Formula & Space group & System & Theory & Remark & Density of electronic states g(E) within roughly 0.4 eV on either side of the Fermi level [states/eV per atom] \\
\hline
BaPd$_{2}$Al$_{3}$ & Cmcm & - & mBEEF & - & 0.424 \\
Hf$_{4}$FeCu$_{3}$ & Pmmm & Cd$_\text{Cu}$ center (next to 4 Cu, 2 Fe and 8 Hf), 1 in every 12 substituted & DFT-PBEsol & - & 0.792 \\
V8Mo3 & C2/m & - & DFT-HSE06 & - & 0.926 \\
RuAg$_{2}$Zn$_{5}$ & C2/m & - & HSE03 & doubtful & 0.295 \\
NbMo$_{3}$Se$_{6}$Te$_{2}$ & P3m1 & Vac$_\text{Se}^{×}$ center (site 3 of 6), supercell size: 36 atoms & MS-B86bl & - & 0.319 \\
TiZnGa & P-6m2 & - & DFT-HSE06 & - & 0.300 \\
YCuSi & P-6m2 & - & BEEF-vdW & - & 0.609 \\
Nb$_{2}$AlC MAX phase & P6$_{3}$/mmc & Sn$_\text{Al}$ center, x_Sn = 12.5% & DFT-PBEsol & - & 0.364 \\